When the Au_{Ti} defect in tetragonal STO [I4/mcm] (total magnetic moment 1 μB for q = -2 and 0 μB for q = -3) is calculated with HSE06 hybrid DFT (remark: one charge is never the lowest (negative U); depends on the cell's size; may include a distortion of the host itself), the transition level above valence band (-2/-3) is 2.28 eV and the transition level below conduction band (-2/-3) is 1.08 eV.
When B on O's site in cubic La2O3 [Ia-3] is calculated with DD-RSH-CAM (remark: r2SCAN misplaces the host's 4f levels; an unsure finite-size correction; the host's gap may be too wide), the transition level above valence band (+5/+4) is 3.38 eV and the transition level below conduction band (+5/+4) is 2.84 eV.
When the Mn_{Ga}-Sn_{Ga} complex in GaN (gallium(III) nitride) (most stable geometry for each charge state) is calculated with r2SCAN meta-GGA (remark: the pair may not be bound; not checked against measurements), the transition level above valence band (+2/+1) is 0.39 eV, the pressure coefficient of the transition level's height above the valence band (+2/+1) is 4 meV/GPa and the pressure coefficient of the transition level's depth below the conduction band (+2/+1) is 32 meV/GPa.
We ran r2SCAN with HSE06 band edges on Ir on Bi's site in Aurivillius-phase SrBi2Ta2O9 [Cmc21] (remark: spin-orbit coupling matters here, and is left out; less sure for a partly filled d or f shell; a charge may not be stable; the host's gap is unsure) and found that its transition level above valence band (+3/+2) is 1.41 eV, its transition level below conduction band (+3/+2) is 2.36 eV, its transition level above valence band (+2/+1) is 1.64 eV, its transition level below conduction band (+2/+1) is 2.13 eV, its transition level above valence band (0/-1) is 3.13 eV and its transition level below conduction band (0/-1) is 0.63 eV.
When the Re_{Ga} defect in β-gallium(III) oxide [C2/m] (gallium site having 6 oxygen neighbours, mean distance 2.00 Å, excess of spin-up over spin-down worth 0 μB at charge +4 and 1 μB at charge +3, charge +4 relaxed to a metastable form) is calculated with HISS (remark: this method missed its lab check), the transition level above valence band (+4/+3) is 0.74 eV and the transition level below conduction band (+4/+3) is 4.65 eV.
We ran r2SCAN+rVV10+SOC on H adsorbed on free-standing single-layer WSi2N4 (remark: such values missed their lab check) and found that its transition level above valence band (+1/-1) is 0.79 eV, its transition level below conduction band (+1/-1) is 1.44 eV and its transition level relative to the vacuum level (+1/-1) is -4.43 eV.
We ran HSE06 hybrid DFT on interstitial Ti in cristobalite-like GeSe2 [I-42d] (remark: a lower state may be missing; less sure for a partly filled d or f shell; a charge may not be stable; the host's gap may be too narrow; this method missed its lab check) and found that its transition level above valence band (+3/+2) is 0.13 eV and its transition level below conduction band (+3/+2) is 2.31 eV.
When the Pd_{i} defect in tetragonal HfSiO4 (hafnium orthosilicate) [I4_1/amd] is calculated with r2SCAN with HSE06 band edges (remark: a lower state may be missing; less sure for a partly filled d or f shell; the host's gap may be too narrow), the transition level above valence band (+2/+1) is 2.35 eV, the transition level below conduction band (+2/+1) is 4.90 eV, the transition level above valence band (+1/0) is 3.44 eV, the transition level below conduction band (+1/0) is 3.81 eV, the transition level above valence band (0/-2) is 5.54 eV and the transition level below conduction band (0/-2) is 1.71 eV.